DFT results

Ca$_2$Pd$_3$O$_8$ (space group C2/m), at 600 K by r²SCAN -> cubic forces at classical thermal displacements percent of harmonic 20, four phonon percent of heat carrying phonons scattering 7, tunnelling percent of conductivity 4